{"formula": "(001) WRu2 surface", "sg": "No. 141", "case": "11.7 Å thick film", "xc": "HSE06", "density of states within about 0.2 eV of the Fermi level [states/eV per atom]": 0.631}
{"formula": "Sr2HfSnO6", "sg": "No. 87", "case": "Pb(Sn), substitution level 1/4", "xc": "r²SCAN", "substitution energy [eV]": 3.2}
{"formula": "(11-20) CrAlF6 surface", "sg": "No. 148", "case": "12.4 Å thick film", "xc": "HSE06", "surface energy [J/m²]": 0.9}
{"formula": "Cu3Ge", "sg": "I4/mmm", "case": "(100) surface, 7.3 Å film", "xc": "PBEsol", "density of states within about 0.2 eV of the Fermi level [states/eV per atom]": 0.361}